First-principles data

Compound & Symmetry & Theory & Energy of formation [eV per atom] \\
\hline
CuP$_{2}$MoSe$_{6}$ & C2/c, #15 & r2SCAN+rVV10 & -0.22 \\
RbBrF & I4/mmm & GGA-PBEsol & -1.89 \\